Simulation summary

| Compound | Space group | System | Method | Remark | Ordinary low-field Hall coefficient R_H for B ∥ a at 295 K (negative for electrons) [×10⁻¹⁰ m³/C] | Ordinary Hall coefficient R_0 in the low-field limit (T = 295 K, H ∥ c, negative for electrons) [×10⁻¹⁰ m³/C] | Ordinary Hall coefficient R_0 in the weak-field limit at 295 K, averaged over directions (negative for electron-like carriers) [×10⁻¹⁰ m³/C] |
|---|---|---|---|---|---|---|---|
| TiSb2 | I4/mcm | r2SCAN structure | r2SCAN + SOC + Boltzmann transport with a constant mean free path | the same calculation in r2SCAN missed its lab check | -66.6 | 29.5 | -34.6 |
| MoAl5 | #182 | geometry optimized at the r²SCAN level | r2SCAN + Boltzmann transport with a constant mean free path | this method missed its lab check; a component's sign depends on the scattering that is assumed | -4.86 | 0.408 | -3.11 |